Calculated properties

At the r²SCAN on r²SCAN+rVV10 geometries level, a C atom (in CH3; bonded to 3 H, and to Si of the surface) of reacted AlHMe2 (split into CH4Al (on Si) and CH3 (on Si)) on bare Si(100), with buckled dimers (p(2×2)) (coverage 0.85 per nm²) (remark: other products may be lower) shows a ground-state q_Bader(C) of -0.73 e, a final-state Bader charge of C, including the core-hole charge of -1.38 e and a Bader electrons gained by the adsorbate upon core-hole creation (overestimates the charge transfer) of 0.29.

At the r²SCAN on r²SCAN+rVV10 geometries level, a Cl atom (bonded to Al, and to Ir of the surface) of intact adsorbed AlCl3 on Ir(111) with a quarter monolayer of O adsorbed at fcc hollows in a (2×2) pattern (coverage 0.98 per nm²) shows a ground-state q_Bader(Cl) of -0.61 e, a final-state Bader charge of Cl, including the core-hole charge of -0.04 e and a Bader electrons gained by the adsorbate upon core-hole creation (overestimates the charge transfer) of 0.41.

At the HSE06 level, a defect pair of H at an interstitial site and an O vacancy in monoclinic hafnia (in its lowest form at each charge) (remark: the supercell may bias an open shell's anisotropy; not checked against measurements) shows a minimum principal component of the elastic dipole tensor, charge state -2, Fermi level at the valence band maximum (positive for expansion) of -5.6 eV, an intermediate principal value of the elastic dipole tensor (positive = expansive) for charge state -2, Fermi level at the VBM of 0.9 eV and a largest principal value of the elastic dipole tensor in charge state -2 with the Fermi level at the VBM (positive for lattice expansion) of 11.8 eV.

According to HISS, substitutional F at the O site in a-InGaZnO with In:Ga:Zn = 2:1:3 (at an O site originally bonded to In at 2.05 Å, Zn at 2.16 Å, In at 2.28 Å, In at 2.29 Å) (remark: a learned potential made the glass; not checked against measurements; one site in one model) has an incorporation energy of ½F₂ into the O vacancy (initial charge 0, final charge +1, Fermi energy at the CBM, negative if exothermic) of -4.62 eV and an incorporation energy of ½F₂ into the O vacancy (initial charge +2, final charge +1, Fermi energy at the CBM, negative if exothermic) of -4.56 eV.